compound, method, remark, Young's modulus (Y) [GPa], bond length averaged over all bonds [Å], E_form [eV per atom], pressure [GPa]
amorphous C53Si47 at 2.746 g/cm³, r2SCAN+rVV10, a learned potential made the glass, 276.984, 1.909, 0.201, -9.932